First-principles data

compound	symmetry	functional	atomic volume [Å³/atom]
TiTaGe	No. 129	DFT (r2SCAN)	17.0
AgGa$_4$AlS$_8$	No. 111	DFT-PBEsol	21.1
In$_3$Al$_3$PN$_5$	No. 156	MS-PBEl	14.4
stannite Ag$_2$CdSnSe$_4$	-	DFT (r2SCAN)	28.0
CaSc$_2$AlO	No. 123	HSE12s	18.3
HfPt$_4$Se$_9$Te	No. 156	r²SCAN+D3(BJ)	22.3
La2Ge2S	R-3m	DFT-PBEsol	23.8
TaNb$_2$W$_3$	No. 10	HSEsol	16.3
WRu$_2$Si	No. 123	DFT (r2SCAN)	13.5
Sr$_9$PN$_5$	No. 8	DFT-PBEsol	22.7
ordered Y$_2$S$_2$Te$_{0.5}$Se$_{0.5}$	No. 12	r²SCAN+D3(BJ)	28.5
ordered In$_{0.125}$Ga$_{0.375}$Al$_{0.5}$As	No. 160	DFT-PBEsol	23.4
InAl3Sb4	P-43m	mBEEF	30.7
GaVO4	Cmcm	DFT (LDA)	11.2
Al$_3$C	No. 166	AM05	13.3
MgBeZn$_4$Se$_2$Te$_4$	No. 8	DFT (r2SCAN)	26.1